Crystal & Symmetry & Method & Remark & Hole mass (harmonic mean over directions) [m_e] \\
\hline
indium gallium aluminum selenide (InGaAl₂Se₆) & R3 & DFT (PBEsol) & doubtful: the gap is so narrow that the bands may be inverted & 0.478 \\